a-Ga-Zn-O (cation ratio Ga:Zn = 2:1), O atom (bonded to 2 Ga and 1 Zn; to 2 Ga without the defect; 2.66 Å from the defect) at interstitial H (charge -1; as H on metal; nearest metals Zn at 1.6 Å, Ga at 1.8 Å, Ga at 2.9 Å, Zn at 3.1 Å and Zn at 3.2 Å); r2SCAN (remark: not checked against measurements; a learned potential made the glass; usually not the lowest form at this charge; without the cell's charged background, about 0.2 eV higher per unit of positive charge; with the core hole its sign may differ); O 1s binding energy shift without final-state effects, relative to the O average in the defect-free film -0.32 eV; ΔE$_{B}$(O 1s, initial state) with respect to the same site in the defect-free cell 0.05 eV
a-Ga-Zn-O (cation ratio Ga:Zn = 1:1), O atom (bonded to 2 Ga and 1 Zn; 3.38 Å from the defect) at interstitial H (charge -1; as H on metal; nearest metals Zn at 1.7 Å, Zn at 1.7 Å, Zn at 2.8 Å, Zn at 3.1 Å and Ga at 3.2 Å); r2SCAN (remark: not checked against measurements; a learned potential made the glass; usually not the lowest form at this charge; without the cell's charged background, about 0.2 eV higher per unit of positive charge; with the core hole its sign may differ); O 1s binding energy shift without final-state effects, relative to the O average in the defect-free film 0.01 eV; ΔE$_{B}$(O 1s, initial state) with respect to the same site in the defect-free cell -0.02 eV
amorphous 3:2:1 indium-gallium-zinc oxide, O atom (bonded to 2 In and 1 Ga; 2.90 Å from the defect) at an O vacancy (charge 0; the missing O was bonded to 1 In, 1 Ga and 2 Zn; nearest metals Ga at 1.7 Å, Zn at 2.0 Å, In at 2.4 Å, Zn at 2.5 Å and Ga at 3.2 Å); r2SCAN (remark: not checked against measurements; a learned potential made the glass; with the core hole its sign may differ); O 1s binding energy shift without final-state effects, relative to the O average in the defect-free film -0.35 eV; ΔE$_{B}$(O 1s, initial state) with respect to the same site in the defect-free cell 0.13 eV
amorphous 2:3:1 indium-gallium-zinc oxide, O atom (bonded to 1 In and 2 Ga; 3.19 Å from the defect) at interstitial H (charge +1; as a hydroxyl; nearest metals Ga at 2.5 Å, In at 2.6 Å, In at 2.8 Å, In at 2.8 Å and In at 3.1 Å); r2SCAN (remark: not checked against measurements; a learned potential made the glass; without the cell's charged background, about 0.2 eV higher per unit of positive charge; with the core hole its sign may differ); O 1s binding energy shift without final-state effects, relative to the O average in the defect-free film 0.31 eV; ΔE$_{B}$(O 1s, initial state) with respect to the same site in the defect-free cell 0.14 eV
amorphous 1:3:6 indium-gallium-zinc oxide, O atom (bonded to 2 Ga and 1 Zn; 3.16 Å from the defect) at an O vacancy (charge 0; the missing O was bonded to 2 Ga and 1 Zn; nearest metals Ga at 1.0 Å, Ga at 2.0 Å, Zn at 2.4 Å, Zn at 3.1 Å and Zn at 3.6 Å); r2SCAN (remark: not checked against measurements; a learned potential made the glass; with the core hole its sign may differ); O 1s binding energy shift without final-state effects, relative to the O average in the defect-free film 0.00 eV; ΔE$_{B}$(O 1s, initial state) with respect to the same site in the defect-free cell -0.18 eV
amorphous 2:1:3 indium-gallium-zinc oxide, O atom (bonded to 2 In and 2 Zn; 3.88 Å from the defect) at interstitial H (charge -1; as a hydroxyl; nearest metals Ga at 2.3 Å, In at 2.7 Å, Zn at 2.7 Å, In at 2.9 Å and In at 3.0 Å); r2SCAN (remark: not checked against measurements; a learned potential made the glass; the structure isn't a minimum in HSE06; it may ionize in a larger cell; metals trap two of the electrons, and in HSE06 such forms are almost never as stable as charge +1; without the cell's charged background, about 0.2 eV higher per unit of positive charge; with the core hole its sign may differ); O 1s binding energy shift without final-state effects, relative to the O average in the defect-free film -0.32 eV; ΔE$_{B}$(O 1s, initial state) with respect to the same site in the defect-free cell -0.66 eV
a-In-Ga-O (cation ratio In:Ga = 1:2), O atom (bonded to 1 In and 2 Ga; 3.00 Å from the defect) at interstitial H (charge -1; as H on metal; nearest metals Ga at 1.7 Å, In at 2.1 Å, Ga at 2.5 Å, Ga at 3.1 Å and Ga at 3.4 Å); r2SCAN (remark: not checked against measurements; a learned potential made the glass; usually not the lowest form at this charge; without the cell's charged background, about 0.2 eV higher per unit of positive charge; with the core hole its sign may differ); O 1s binding energy shift without final-state effects, relative to the O average in the defect-free film -0.36 eV; ΔE$_{B}$(O 1s, initial state) with respect to the same site in the defect-free cell -0.13 eV
amorphous 5:1:3 indium-gallium-zinc oxide, O atom (bonded to 2 In and 2 Zn; 3.23 Å from the defect) at interstitial H (charge -1; as H on metal; nearest metals In at 1.8 Å, In at 1.9 Å, Zn at 2.7 Å, Zn at 3.4 Å and In at 3.4 Å); r2SCAN (remark: not checked against measurements; a learned potential made the glass; usually not the lowest form at this charge; includes a lasting rearrangement of the glass; without the cell's charged background, about 0.2 eV higher per unit of positive charge; with the core hole its sign may differ); O 1s binding energy shift without final-state effects, relative to the O average in the defect-free film -0.06 eV; ΔE$_{B}$(O 1s, initial state) with respect to the same site in the defect-free cell 0.01 eV
amorphous Ga$_{2}$O$_{3}$, O atom (neighbours Ga at 1.82 Å (which has 5 O), Ga at 1.92 Å (5 O), Ga at 1.98 Å (5 O); 2.2 Å from the defect) at an O vacancy (charge 0; the missing O was bonded to 3 Ga; nearest metals Ga at 1.4 Å, Ga at 1.5 Å, Ga at 2.8 Å, Ga at 3.2 Å and Ga at 3.3 Å); r2SCAN (remark: not checked against measurements; a learned potential made the glass; with the core hole its sign may differ); O 1s binding energy shift without final-state effects, relative to the O average in the defect-free film 0.52 eV; ΔE$_{B}$(O 1s, initial state) with respect to the same site in the defect-free cell 0.71 eV
a-In-Zn-O (cation ratio In:Zn = 1:1), O atom (bonded to 4 In; 3.69 Å from the defect) at an O vacancy holding two H (charge +2; as one H on metal and a hydroxyl; the missing O was bonded to 2 In and 2 Zn; nearest metals Zn at 1.9 Å, In at 2.1 Å, Zn at 2.6 Å, In at 3.0 Å and In at 3.6 Å); r2SCAN (remark: not checked against measurements; a learned potential made the glass; without the cell's charged background, about 0.2 eV higher per unit of positive charge; with the core hole its sign may differ); O 1s binding energy shift without final-state effects, relative to the O average in the defect-free film 0.42 eV; ΔE$_{B}$(O 1s, initial state) with respect to the same site in the defect-free cell -0.09 eV
a-In-Zn-O (cation ratio In:Zn = 1:3), O atom (bonded to 1 In and 2 Zn; to 2 In and 2 Zn without the defect; 1.66 Å from the defect) at interstitial H (charge +1; as a hydroxyl; nearest metals Zn at 2.3 Å, Zn at 2.5 Å, In at 2.8 Å, In at 2.8 Å and In at 3.0 Å); r2SCAN (remark: not checked against measurements; a learned potential made the glass; includes a lasting rearrangement of the glass; without the cell's charged background, about 0.2 eV higher per unit of positive charge; with the core hole its sign may differ); O 1s binding energy shift without final-state effects, relative to the O average in the defect-free film -0.55 eV; ΔE$_{B}$(O 1s, initial state) with respect to the same site in the defect-free cell -0.45 eV
a-Ga-Zn-O (cation ratio Ga:Zn = 1:2), O atom (bonded to 1 Ga and 3 Zn; 2.59 Å from the defect) at interstitial H (charge +1; as a hydroxyl; nearest metals Zn at 2.3 Å, Zn at 2.4 Å, Ga at 2.6 Å, Zn at 2.7 Å and Zn at 3.1 Å); r2SCAN (remark: not checked against measurements; a learned potential made the glass; includes a lasting rearrangement of the glass; without the cell's charged background, about 0.2 eV higher per unit of positive charge; with the core hole its sign may differ); O 1s binding energy shift without final-state effects, relative to the O average in the defect-free film 0.43 eV; ΔE$_{B}$(O 1s, initial state) with respect to the same site in the defect-free cell 0.12 eV